Calculated properties

We ran a mean-field microkinetic model on optB88-vdW//rev-vdW-DF2 (worse than guessing on published processes) on thermal-mode ALD Ir on Ir(100) (precursor: Ir(CH₂CHCH₂)(CO)₃, co-reactant: O₂) (doses: 10 Pa for 2 s then 100 Pa for 10 s, with 5 s purges) (remark: this model missed its lab check; the precursor already loosens a ligand as it lands; the model has no sink for the precursor's carbon, so any that stays limits growth; unlimited, CVD-like growth from an endless supply of gas, with solid C favoured; the outcome rests on a by-product's vapour pressure, which is very unsure) and found that its net Ir GPC at 400 °C is 180 atoms/nm².